First-principles data

amorphous InGaZnO$_{4}$ generated with a cooling rate of 270 K/ps, Ga atom (bonded to 4 O; 3.47 Å from the defect) at an O vacancy holding two H (charge +2; as one H on metal and a hydroxyl; the missing O was bonded to 2 In and 2 Zn; nearest metals Zn at 1.7 Å, Zn at 1.9 Å, In at 2.9 Å, In at 3.4 Å and Ga at 3.5 Å)
functional: LAK on r²SCAN geometries
remark: such values missed their lab check; a learned potential made the glass; includes a lasting rearrangement of the glass
quadrupole coupling C_Q of ⁷¹Ga: -7.5 MHz